Task: estimate the r²SCAN result for Ba3SrAu2O (Immm) (remark: doubtful: the cell and its end members may not have kept one structure).
Answer: mixing enthalpy with respect to I4/mmm Ba4Au2O and I4/mmm Sr4Au2O -13.49 meV/atom

Q: What does PBEsol+DMFT give for a Cu_Co^× center (11-fold site) in Co2PtCu4Al3 (P3m1) (simulation box of 30 atoms)?
A: The largest screened d-shell local moment in the paramagnetic phase is 0.859 Bohr magnetons and the largest instantaneous d-shell magnetic moment is 1.548 Bohr magnetons.

Task: estimate the HSE result for BaMnAs2O8 (C2/m) (remark: not the ground state).
Answer: calculated E_gap 3.22 eV

Q: What does GGA-PBEsol give for a Br_Te center (site 2 of 2) in PdTe2 (Pnma) (1 of 16 replaced)?
A: The ΔE_sub is 0.25 eV.

Q: What does WC give for CrB4 (Pnnm) (remark: doubtful: it includes the strain energy of another functional's geometry)?
A: The heat of formation is -0.34 eV atom⁻¹.

Task: estimate the PBEsol+DMFT result for CoNi2Cu (P4/mmm).
Answer: largest screened d-shell local moment in the paramagnetic phase 1.120 Bohr magnetons and largest instantaneous d-shell magnetic moment 1.693 Bohr magnetons

Task: estimate the GGA-PBEsol result for ZnCdAc4O8 (Cmmm) (remark: doubtful: it relaxed to a cell whose proportions differ from the given one's by over 8%).
Answer: hole effective mass mh* harmonically averaged over directions 0.640 m_0 and mixing enthalpy with respect to I4/mmm ZnAc2O4 and I4/mmm CdAc2O4 -1.580 meV/atom

Q: What does r²SCAN give for Ta3Nb3B8 (P-1)?
A: The DOS near EF (about ±0.4 eV) is 0.273 states/eV per atom and the mixing enthalpy with respect to Immm Ta3B4 and Immm Nb3B4 is -2.551 meV/atom.

Task: estimate the r2SCAN+SOC result for Ge substituting for Sb in Ca3InNSb2 (Immm) (1 in 10).
Answer: DOS near EF (about ±0.4 eV) 0.247 states/eV per atom

Task: estimate the HSE result for Ta substituting for W (site 1 of 2) in W2Ru5Co (Amm2) (1 in 8).
Answer: DOS near EF (about ±0.4 eV) 0.674 states/eV per atom

Task: estimate the AM05 result for Hf2GaAs3 (P-4m2).
Answer: DOS near EF (about ±0.4 eV) 0.354 states/eV per atom

Task: estimate the HSE result for HfGe6C7 (Imm2).
Answer: calculated E_gap 2.08 eV